First-principles data

| Formula | System | Theory | Remark | Minimum segregation energy over all sites, relative to a substitutional site in bulk NiSi (negative if bound) [eV] |
|---|---|---|---|---|
| Ag substituting for Si at the (110) twin boundary in MnP-type NiSi | one solute atom per 0.68 nm² | GGA-PBEsol | not checked against measurements | -0.52 |